Simulation summary

Co₆SiSb in P4/mmm, -1.5% uniaxial strain along [001] by r2SCAN => density of states N(E) averaged over approximately E_F ± 0.2 eV 0.897 states/eV per atom, spin polarisation of the electronic states near the Fermi level -68.68 %, largest single-site spin moment (m_max) 1.855 μ_B
Mn₂N (dimanganese nitride) in Pnnm by PET-OMat-S (machine-learned potential) (remark: without LO-TO splitting) => highest phonon wavenumber at q = 0 (without LO–TO splitting) 524 1/cm
Sn₈PtNi₇ in P3̄m1 by LDA => density of states N(E) averaged over approximately E_F ± 0.4 eV 0.465 states/eV per atom
C7H3IN4 in P21 by r2SCAN+D3(BJ) (remark: without LO-TO splitting) => highest phonon wavenumber at q = 0 (without LO–TO splitting) 3222 1/cm
In₆AgZnAu₄Y₄Ca₂ in Imm2 by BEEF-vdW (remark: doubtful: it includes the strain energy of another functional's geometry) => E_form -0.58 eV per atom
Ag₂Si₃ in P3̄m1, on the lattice of Pt2Si3 by AM05 => density of states N(E) averaged over approximately E_F ± 0.2 eV 0.365 states/eV per atom
ordered Hf₀.₅Zr₀.₅Ga in C2, -4.5% biaxial strain in the (100) plane by r2SCAN => density of states N(E) averaged over approximately E_F ± 0.4 eV 0.539 states/eV per atom, strain energy 70.09 meV/atom, ⟨σ_∥⟩ (tension positive) -13.51 GPa
LaP2 in Fm-3m by MACE-MPA-0 (machine-learned potential) => E_form -0.32 eV per atom